DFT results

r²SCAN gives a (10-11)-oriented Y3Se2 surface (R-3c, no. 167) (14.2 Å thick layer) a work function of 2.97 eV.
r²SCAN gives the (11-20) surface of LuAuSi (P-6m2) (8.5 Å film) a work function of 4.34 eV.